| Compound | System | Method | Remark | Result |
|---|---|---|---|---|
| SiGe (space group F-43m) doped with 2.2×10²⁰ cm⁻³ In occupying 0.926% of the Si sublattice | ordered alloy, neutral dopants in a periodic supercell, undoped r2SCAN lattice parameters, without SOC | r2SCAN | not checked against measurements | free-hole density normalized to the dopant density (p/N_dop) 1 |
| 2H-MoTe2 (P63/mmc) substitutionally doped with arsenic to 5.4×10²⁰ cm⁻³ (2.08% of the tellurium sites) | neutral dopants periodically arranged in the layered bulk, cell fixed to the undoped r2SCAN+rVV10 one, spin-orbit interaction omitted | TASK on r²SCAN+rVV10 geometries | not checked against measurements | free-hole density normalized to the dopant density (p/N_dop) 1 |
| InAs (space group F-43m) doped with 2.8×10²⁰ cm⁻³ Mg occupying 1.56% of the In sublattice | periodically repeated neutral impurity, at the pure host's r2SCAN+rVV10 lattice constants, SOC not included | LAK on r²SCAN geometries | not checked against measurements | free-hole density normalized to the dopant density (p/N_dop) 1 |
| SiC (polytype 3C, space group F-43m, dopant B, Si-site dopant occupancy 6.25%, concentration 3.0×10²¹ cm⁻³) | periodic dopants in the neutral charge state, lattice vectors of the r2SCAN-relaxed undoped host, spin-orbit effects omitted | LAK on r²SCAN geometries | not checked against measurements | free-hole density normalized to the dopant density (p/N_dop) 1 |
| crystalline silicon (Fd-3m) with 7.7×10²⁰ cm⁻³ of gallium impurities occupying 1.56% of the lattice sites | periodic dopants in the neutral charge state, lattice vectors of the r2SCAN-relaxed undoped host, spin-orbit effects omitted | r2SCAN | not checked against measurements | free-hole density normalized to the dopant density (p/N_dop) 1 |
| SiGe (F-43m) with In on 3.7% of the Ge sites (8.7×10²⁰ cm⁻³) | ordered alloy, periodic array of neutral dopants, at the undoped r2SCAN lattice, no spin-orbit coupling | LAK on r²SCAN geometries | not checked against measurements | free-hole density normalized to the dopant density (p/N_dop) 1 |
| 2H-WSe2 (P63/mmc) substitutionally doped with arsenic to 3.2×10²⁰ cm⁻³ (1% of the selenium sites) | neutral dopants periodically arranged in the layered bulk, cell fixed to the undoped r2SCAN+rVV10 one, spin-orbit interaction omitted | TASK on r²SCAN+rVV10 geometries | not checked against measurements | free-hole density normalized to the dopant density (p/N_dop) 1 |
| SiGe (space group F-43m) doped with 7.3×10²⁰ cm⁻³ In occupying 3.12% of the Ge sublattice | ordered alloy, neutral dopants in a periodic supercell, undoped r2SCAN lattice parameters, without SOC | HSE06 on r²SCAN geometries | not checked against measurements | free-hole density normalized to the dopant density (p/N_dop) 1; calculated band gap Eg of the undoped host 1.091 eV |
| crystalline germanium (Fd-3m) with 6.8×10²⁰ cm⁻³ of thallium impurities occupying 1.56% of the lattice sites | periodic neutral impurities, r2SCAN lattice of the undoped host, spin-orbit coupling neglected, conduction band minimum taken at the L point | r2SCAN | not checked against measurements | free-hole density normalized to the dopant density (p/N_dop) 1 |
| SiGe (F-43m) with Al on 3.12% of the Ge sites (7.3×10²⁰ cm⁻³) | ordered alloy, periodic array of neutral dopants, at the undoped r2SCAN lattice, no spin-orbit coupling | LAK on r²SCAN geometries | not checked against measurements | free-hole density normalized to the dopant density (p/N_dop) 1 |
| InAs (F-43m) with Si on 6.25% of the As sites (1.1×10²¹ cm⁻³) | periodic array of neutral dopants, at the undoped r2SCAN+rVV10 lattice, no spin-orbit coupling | TASK on r²SCAN geometries | not checked against measurements | free-hole density normalized to the dopant density (p/N_dop) 1 |
| 2H-MoS2 (space group P63/mmc) doped with 2.3×10²¹ cm⁻³ arsenic occupying 6.25% of the sulfur sites | neutral dopants periodically arranged in the layered bulk, cell fixed to the undoped r2SCAN+rVV10 one, spin-orbit interaction omitted | HSE06 on r²SCAN+rVV10 geometries | not checked against measurements | free-hole density normalized to the dopant density (p/N_dop) 1; calculated band gap Eg of the undoped host 1.489 eV |
| SiC (polytype 3C, space group F-43m, dopant Al, Si-site dopant occupancy 3.12%, concentration 1.5×10²¹ cm⁻³) | periodic dopants in the neutral charge state, lattice vectors of the r2SCAN-relaxed undoped host, spin-orbit effects omitted | HSE06 on r²SCAN geometries | not checked against measurements | free-hole density normalized to the dopant density (p/N_dop) 1; calculated band gap Eg of the undoped host 2.223 eV |